DFT results

At the r2SCAN+U+rVV10 level, spinel Cu2GeO4 shows a bulk modulus of 138 GPa.
At the r2SCAN+DMFT at 600 K with a fixed double counting, paramagnetic level, rhombohedral Ge2Ni3 (R-3m, no. 166) shows a paramagnet's gap by DMFT of 0.0 eV, a mass enhancement by DMFT of 1.29, an electronic heat capacity coefficient γ by DMFT, per formula unit of 8.9 mJ/(mol K²), a largest instantaneous local moment along one axis by DMFT of 0.99 μB and a paramagnet's largest lasting local moment along one axis by DMFT of 0.06 μB.
According to HSE06, triclinic Ag3F6MnNO3 (P1, no. 1) has a calculated band gap of 3.1 eV.
At the r2SCAN+rVV10 level, triclinic As14I2MoO2Rb10S2 (P1, no. 1) shows a volume of 35 Å³ per atom.
According to r²SCAN, tetragonal LiO12Ta12 (P4/mmm, no. 123) (plane: (0 0 1), along: 1 0 0) has an ideal shear strength of the (001) planes along a of 31.7 GPa and a shear strain at the peak stress of 30 %.
At the PBEsol level, hexagonal AsC5Mn2Ti4 (P6_3/mmc, no. 194) shows a largest atomic moment of 1.17 μB, a magnetisation of 0.00 T, a size of the spin polarisation at Fermi level of 0.00 % and a lead of parallel spins over the best other order of -41 meV per magnetic atom.
According to r²SCAN, cubic Co4Na3Sn13 (Pm-3n, no. 223) has a magnetic moment of 0.0 μB per atom.
According to PBEsol+DMFT at 600 K with a fixed double counting, paramagnetic, tetragonal O10Rh3V2 (P4_2/mnm, no. 136) (double counting: fixed, bands: pbesol, kelvin: 600) has a paramagnet's gap by DMFT of 0.0 eV, a mass enhancement by DMFT of 1.20, an electronic heat capacity coefficient γ by DMFT, per formula unit of 20.1 mJ/(mol K²), a paramagnet's largest lasting local moment along one axis by DMFT of 0.20 μB and a largest instantaneous local moment along one axis by DMFT of 1.51 μB.
According to r²SCAN, monoclinic BiIr5 (P2_1/m, no. 11) has a volume of 19 Å³ per atom.
At the r²SCAN level, trigonal La2MoO6 (P-3c1, no. 165) shows a shear modulus of 55 GPa and a Young's modulus of 145 GPa.
According to r²SCAN, Ba8Cu3Nb5O24 (Amm2) has a formation energy of -2.8 eV per atom.
According to PBEsol+DMFT at 600 K with a fixed double counting, paramagnetic, CuV2S4 (Fd-3m) (double counting: fixed, kelvin: 600) has a paramagnet's gap by DMFT of 0.0 eV, a mass enhancement by DMFT of 2.40, an electronic heat capacity coefficient γ by DMFT, per formula unit of 30.6 mJ/(mol K²), a paramagnet's largest lasting local moment along one axis by DMFT of 1.30 μB and a largest instantaneous local moment along one axis by DMFT of 2.14 μB. Experimentally, CuV2S4 (spinel, Fd-3m) has a band gap of 0 eV (a metal, no gap).
At the r²SCAN level, hexagonal Ni5Sc (P6_3mc, no. 186) shows a bulk modulus of 172 GPa.
According to r2SCAN+rVV10, orthorhombic Nb2S2Se (C222_1, no. 20) (spin-unpolarized) has a volume of 19 Å³ per atom.
At the r²SCAN level, orthorhombic NbSi2Zr (Pbam, no. 55) shows a density of 5.77 g/cm³, an energy above competing phases of 214 meV/atom, a cohesive energy of 6.02 eV/atom and a states at Fermi level of 0.36 per eV per atom.
According to r2SCAN+U, trigonal AlCu5FeO13Rh5 (P3m1, no. 156) has a largest atomic moment of 4.03 μB and a lead of parallel spins over the best other order of -2 meV per magnetic atom.
At the HSE06 level, Ti2TcO6 (P2/m) shows a calculated band gap of 2.2 eV.
According to HSE06, GeMo2Te5 (R3m) has a calculated least direct gap of 1.22 eV and a calculated band gap with spin-orbit coupling of 0.00 eV.
At the r²SCAN level, triclinic Ca3O5Ti (P1, no. 1) shows a formation energy of -3.2 eV per atom.
At the r2SCAN+U level, orthorhombic AgO5V2 (Pna2_1, no. 33) (remark: the magnetic order is undecided) shows a largest atomic moment of 0.76 μB, a magnetisation of 0.11 T and a lead of parallel spins over the best other order of 0.0 meV per magnetic atom.
According to r²SCAN, monoclinic GeInO (C2/m, no. 12) has a density of 5.66 g/cm³ and a cohesive energy of 4.06 eV/atom.
At the r2SCAN+U level, tetragonal Cu2LiO4Y (I4/mmm, no. 139) shows a largest atomic moment of 0.55 μB and a magnetisation of 0.00 T.
According to HSE06, rhombohedral Fe3O6Sc (R32, no. 155) has a magnetic moment of 0.0 μB per atom.
According to r²SCAN, tetragonal La4OSn2 (I4/mmm, no. 139) has a largest atomic moment of 0.18 μB, a magnetisation of 0.08 T and a size of the spin polarisation at Fermi level of 46 %.
At the r²SCAN level, orthorhombic LaNbO3 (Pma2, no. 28) shows a magnetic moment of 0.0 μB per atom.
According to r²SCAN, LaMg2GaO5 (P1) has a formation energy of -2.9 eV per atom.
At the r2SCAN+rVV10 level, Fe4S3 (P-1) shows a density of 4.27 g/cm³, an energy above competing phases of 102 meV/atom and a cohesive energy of 4.49 eV/atom.
At the r²SCAN level, triclinic F6HgI2Si (P-1, no. 2) shows a density of 5.39 g/cm³, an energy above competing phases of -12 meV/atom and a cohesive energy of 3.49 eV/atom.
At the r2SCAN+rVV10 level, orthorhombic HfLaO5Y (Pbca, no. 61) (spin-unpolarized) shows a calculated least direct gap of 4.80 eV.
According to r²SCAN, hexagonal As4Ga7GeNi12 (P-6m2, no. 187) has a density of 7.76 g/cm³, an energy above competing phases of 41 meV/atom, a cohesive energy of 4.12 eV/atom and a states at Fermi level of 0.33 per eV per atom.
According to r2SCAN+U, orthorhombic Ni5O8Pt (Immm, no. 71) has a shear modulus of 78 GPa and a Young's modulus of 201 GPa.
According to r2SCAN+U, rhombohedral Fe2O14Zn11 (R3m, no. 160) has a gain of a spin spiral over the lowest collinear order of 8.7 meV per magnetic atom and a twist of the spin spiral of 372 ° per nm.